[r2SCAN+rVV10] S substituting for Sc at the coincidence interface of Al3Sc(111) with two sheets of graphene, most stable site, one solute atom per 0.87 nm², matched at 3:16 surface cells, rotated by 30°, graphene strained by 1.8% and 1.8% (remark: an idealized interface, with no sites tried inside the graphene): solute-to-nearest-Al distance for the S solute = 2.33 angstrom, solute-to-nearest-Sc distance for the S solute = 2.95 angstrom, solute-to-nearest-C distance for the S solute = 3.18 angstrom, Bader charge of the sulfur solute = -1.74 e, site volume of the S solute from Voronoi tessellation = 19.4 Å^3